First-principles data

We ran r2SCAN meta-GGA on V5Pd (space group Cmmm) and found that its density of states within about 0.2 eV of the Fermi energy is 0.858 states/eV per atom.
When ScTiCu (space group P4/nmm, no. 129) is calculated with PET-OMAD-S (machine-learned potential), the Voigt–Reuss–Hill shear modulus is 42.89 GPa, the Hill Young's modulus E$_H$ is 111.2 GPa, the single-crystal elastic constant C11 is 135.1 GPa, the single-crystal elastic constant C12 is 56.89 GPa, the single-crystal elastic constant C13 is 76.15 GPa and the single-crystal elastic constant C33 is 134.2 GPa.
We ran SOGGA on Ta$_3$MoGa$_2$C$_2$ (space group P3m1, no. 156) and found that its cell volume per atom is 14 A^3/atom.
When Nb$_2$Co (space group I4/mmm, no. 139) is calculated with WC, the density of states within about 0.2 eV of the Fermi energy is 1.011 states/eV per atom, the Fermi velocity averaged over the Fermi surface is 2.968 10⁵ m/s, the spin polarization near the Fermi level is -14.49 % and the largest local magnetic moment (spin contribution) is 0.626 μB.
We ran HSE06 hybrid DFT on MgTlBiCl$_6$ (space group P312, no. 149) and found that its lowest zone-center optical phonon frequency (negative if imaginary) is 32.13 1/cm.
We ran r2SCAN+rVV10 on Zr$_2$AgAuZn$_2$ (space group P-6m2, no. 187) (under 2.5 GPa pressure) and found that its density of states within about 0.2 eV of the Fermi energy is 0.529 states/eV per atom.
We ran DFT (PBEsol) on Hf$_2$CuRh (space group P4/mmm, no. 123) and found that its density of states within about 0.2 eV of the Fermi energy is 0.972 states/eV per atom and its Fermi velocity averaged over the Fermi surface is 3.573 10⁵ m/s.
We ran HISS on RuPtGaAl (space group F-43m) (remark: without LO-TO splitting) and found that its highest optical phonon frequency at Γ is 302 1/cm.
When VMoIr$_6$ (space group Fm-3m, no. 225) is calculated with r2SCAN-L (remark: doubtful: it includes the strain energy of another functional's geometry), the enthalpy of mixing ΔH$_{mix}$ from the Pm-3m end members VIr$_3$ and MoIr$_3$ is -2.191 meV atom⁻¹.
We ran DFT (PBEsol) on TaWMo$_4$ (space group Cmmm, no. 65) (-3% biaxial strain parallel to (010), zero out-of-plane strain) and found that its computed bandgap energy is 0.0 eV.
When V$_5$Ge (space group Cmmm, no. 65) is calculated with MACE-MPA-0 (machine-learned potential) (remark: without LO-TO splitting), the highest optical phonon frequency at Γ is 235 1/cm.
We ran GW (G0W0 from HSE06) on Al$_7$N$_3$Sb$_4$ (space group R3, no. 146) (with the lattice vectors of Ga$_7$N$_3$Sb$_4$) and found that its computed bandgap energy is 1.5 eV.